rev-vdW-DF2 predicts that TaW2Mo2 (space group No. 12) (remark: doubtful: it includes the strain energy of another functional's geometry) has a formation energy per atom of -0.07 eV per atom. PW91 gives the zinc-blende Si0.5Ge0.5 (1 1 0) surface (6.0 Å film, hydrogen-capped) an electron affinity (EA) of 3.13 eV. HSE03 gives the ordered In0.5Ga0.5Sb (11-20) surface (space group No. 156) (8.9 Å film) an E_vac − E_VBM of 5.02 eV. PET-OMat-S (machine-learned potential) gives Fe2Ni2B3 (space group No. 15) a bulk modulus B0 of 235 GPa.